crystal; space group; system; theory; quasiparticle renormalization factor Z at EF from G₀W₀ on top of r²SCAN; band narrowing at EF from r2SCAN to G0W0 [%]; occupied bandwidth from G₀W₀ on top of r²SCAN [eV]
Li2SrBi2; P4/nmm; start: r²SCAN; G₀W₀@r2SCAN; 0.75; -9; 4.68